First-principles data

[HSE06] Sr2ZnPBi in P-1, Sn-for-Bi substitution, substituted fraction x = 1/6: calculated maximum bandgap in the neighbourhood of the Fermi energy = 0.569 eV, calculated HOMO-LUMO energy gap ΔEHL = 0.000 eV
[DD-RSH-CAM] ordered In0.25Al0.75P0.25As0.75 in Pmm2, Zn-for-In substitution, substituted fraction x = 1/4 (remark: doubtful: the moment doesn't fit the electron count, so bands are partly filled on this k-mesh): calculated maximum bandgap in the neighbourhood of the Fermi energy = 1.428 eV, calculated HOMO-LUMO energy gap ΔEHL = 0.000 eV, cell spin magnetic moment = 0.736 μB, maximum local spin moment = 0.115 μB
[r²SCAN] Ga2MgSe2Te2 in C2, Li-for-Mg substitution, substituted fraction x = 1/5 (remark: doubtful: the moment doesn't fit the electron count, so bands are partly filled on this k-mesh): calculated maximum bandgap in the neighbourhood of the Fermi energy = 1.863 eV, calculated HOMO-LUMO energy gap ΔEHL = 0.000 eV
[DD-PBE0] α-Ga2O3 in R-3c: calculated maximum bandgap in the neighbourhood of the Fermi energy = 5.330 eV, calculated HOMO-LUMO energy gap ΔEHL = 5.330 eV [experiment: band gap = 5.1 eV (α, corundum)]
[HSE06] NaBC in P6_3/mmc, Sr-for-Na substitution, with 7.14% strontium: calculated maximum bandgap in the neighbourhood of the Fermi energy = 1.478 eV, calculated HOMO-LUMO energy gap ΔEHL = 0.000 eV
[GW (G0W0@r2SCAN)] ordered Mg0.25Cd0.25Zn0.5Se in Cm, Sb-for-Se substitution (next to 1 Cd, 1 Mg and 2 Zn), substituted fraction x = 1/16: calculated maximum bandgap in the neighbourhood of the Fermi energy = 1.063 eV, calculated HOMO-LUMO energy gap ΔEHL = 0.913 eV
[vdW-DF2] ZnSiO3 in R3m, N substituting for O (site 1 of 3), 16.7% N (remark: doubtful): calculated maximum bandgap in the neighbourhood of the Fermi energy = 0.833 eV
[HISS] delafossite AlCuO2 in R-3m, As-for-Al substitution, substituted fraction x = 1/7: calculated maximum bandgap in the neighbourhood of the Fermi energy = 3.971 eV, calculated HOMO-LUMO energy gap ΔEHL = 3.971 eV
[GW (G0W0@r2SCAN)] Al2Ga5As2Sb5 in P1: calculated maximum bandgap in the neighbourhood of the Fermi energy = 0.982 eV, calculated HOMO-LUMO energy gap ΔEHL = 0.982 eV
[r2SCAN+D3(BJ)] wurtzite-stannite CdCu2SiS4, Se-for-S substitution (site 1 of 3), substituted fraction x = 1/16: calculated maximum bandgap in the neighbourhood of the Fermi energy = 1.456 eV, calculated HOMO-LUMO energy gap ΔEHL = 1.456 eV [experiment: undoped CdCu2SiS4 (orthorhombic, Pmn21): band gap = 2.45 eV]
[DD-PBE0] ordered CdS0.5Se0.5 in Cm: calculated maximum bandgap in the neighbourhood of the Fermi energy = 1.880 eV, calculated HOMO-LUMO energy gap ΔEHL = 1.880 eV
[r²SCAN] ordered Mg0.5Zn0.5S0.625Te0.375 in P3m1, Br-for-Te substitution (site 3 of 3), substituted fraction x = 1/9: calculated maximum bandgap in the neighbourhood of the Fermi energy = 0.622 eV, calculated HOMO-LUMO energy gap ΔEHL = 0.000 eV
[HSE06] Cs2GeSe4 in P-1, neutral Xe interstitial defect, cell size N_atoms = 28: calculated maximum bandgap in the neighbourhood of the Fermi energy = 2.601 eV, calculated HOMO-LUMO energy gap ΔEHL = 2.601 eV
[HSE06] AgKCsSb in P2_1/m, Ge-for-Sb substitution, substituted fraction x = 1/8: calculated maximum bandgap in the neighbourhood of the Fermi energy = 0.949 eV, calculated HOMO-LUMO energy gap ΔEHL = 0.949 eV, cell spin magnetic moment = 1 μB, maximum local spin moment = 0.266 μB
[r2SCAN+D3(BJ)] Al3Ga3P5As in P2: calculated maximum bandgap in the neighbourhood of the Fermi energy = 1.816 eV, calculated HOMO-LUMO energy gap ΔEHL = 1.816 eV
[GGA-PBEsol] Ba4P2S in I41/amd, N substituting for P, 1 in 8: calculated maximum bandgap in the neighbourhood of the Fermi energy = 1.010 eV, calculated HOMO-LUMO energy gap ΔEHL = 1.010 eV
[r²SCAN] AlGa5As5Sb in Cm, Bi-for-Sb substitution, substituted fraction x = 1/4: calculated maximum bandgap in the neighbourhood of the Fermi energy = 0.821 eV, calculated HOMO-LUMO energy gap ΔEHL = 0.821 eV
[HSE06] SiO2 in P-1: calculated maximum bandgap in the neighbourhood of the Fermi energy = 7.787 eV, calculated HOMO-LUMO energy gap ΔEHL = 7.787 eV [experiment: SiO2 (phase not stated): band gap = 9.0 eV (indirect)]
[BLYP] In2YCsCl6 in R3: calculated maximum bandgap in the neighbourhood of the Fermi energy = 3.680 eV, calculated HOMO-LUMO energy gap ΔEHL = 3.680 eV
[HISS] Hg2Zn2S3Te in Pm: calculated maximum bandgap in the neighbourhood of the Fermi energy = 0.691 eV, calculated HOMO-LUMO energy gap ΔEHL = 0.691 eV
[M06-SX] H4FeO2Br2 in C2/m (remark: doubtful): calculated maximum bandgap in the neighbourhood of the Fermi energy = 4.530 eV
[r2SCAN-L] VCa2O3 in Immm, neutral vanadium antisite on the Ca site, cell size N_atoms = 36: calculated maximum bandgap in the neighbourhood of the Fermi energy = 1.679 eV, calculated HOMO-LUMO energy gap ΔEHL = 1.679 eV
[DD-r2SCANH] ordered Zr0.5Ti0.5GeO4 in Cm: calculated maximum bandgap in the neighbourhood of the Fermi energy = 5.600 eV, calculated HOMO-LUMO energy gap ΔEHL = 5.600 eV
[evGW@r2SCAN] orthorhombic perovskite ZnGeO3: calculated maximum bandgap in the neighbourhood of the Fermi energy = 4.780 eV, calculated HOMO-LUMO energy gap ΔEHL = 4.780 eV